Computed values

compound	symmetry	case	functional	remark	result
vanadium tungsten oxide VWO$_5$	#38	using the SnWO$_5$ cell parameters	PBEsol	-	average nearest-neighbour interatomic distance 1.894 angstrom; ⟨d$_{NN}$⟩ (V site, 5-fold coordination) 1.996 angstrom
Hg4 S2 Se1 Te1	#156	-	PBEsol	doubtful	average nearest-neighbour interatomic distance 2.601 angstrom; cell length c 14.18 angstrom
gallium scandium oxide GaScO$_3$	#148	using the GaAlO$_3$ cell parameters	PBEsol	-	average nearest-neighbour interatomic distance 1.871 angstrom; ⟨d$_{NN}$⟩ (Sc site, 6-fold coordination) 2.017 angstrom
Ge1 Si2 Sn1	#115	ε$_{biax}$ = +1.5% in the (001) plane, all other strains zero	PBE	-	average nearest-neighbour interatomic distance 2.526 angstrom; shortest Si–neighbor distance in the first coordination shell 2.497 angstrom; d$_{max}$ from Si to its first coordination shell 2.614 angstrom
aluminum monoselenide	-	nanosheet, using the GaSe cell parameters	r2SCAN	-	average nearest-neighbour interatomic distance 2.453 angstrom; vertical distance between the top and bottom atoms 4.846 angstrom; ⟨d$_{NN}$⟩ (Al site, 4-fold coordination) 2.484 angstrom
Al1 Ga3 P3 Sb1	#25	using the Ga$_3$AlAs$_3$Sb cell parameters	LDA	-	average nearest-neighbour interatomic distance 2.456 angstrom; ⟨d$_{NN}$⟩ (P site, 4-fold coordination) 2.434 angstrom
tungsten molybdenum rhenium sulfide W$_2$MoReS$_8$	#187	[1-100]–[11-20] shear strain: +4.5%	r2SCAN+D3(BJ)	-	average nearest-neighbour interatomic distance 2.384 angstrom; shortest Mo–neighbor distance in the first coordination shell 2.385 angstrom; d$_{max}$ from Mo to its first coordination shell 2.422 angstrom
zirconium diselenide	-	nanosheet	LDA	-	average nearest-neighbour interatomic distance 2.659 angstrom; vertical distance between the top and bottom atoms 3.146 angstrom; unit-cell parameter a 3.713 angstrom; ⟨d$_{NN}$⟩ (Se site, 3-fold coordination) 2.659 angstrom